First-principles data

formula	case	functional	remark	computed mean energy of the lowest Pb p level in the gap (above the valence band edge) [eV]	computed bottom of the lowest Pb p level in the gap (above the valence band edge) [eV]	computed top of the lowest Pb p level in the gap (above the valence band edge) [eV]	filling of the lowest Pb p level in the gap [%]	share on Pb of the lowest Pb p level in the gap [%]
3C-SiC (space group F-43m) with 1.56% of the C atoms replaced by Pb (7.6×10²⁰ cm⁻³)	periodic charge-neutral doping, pristine r2SCAN lattice constants, SOC not included	HSE06 on r²SCAN geometries	not checked against measurements	0.73	0.72	0.74	100	35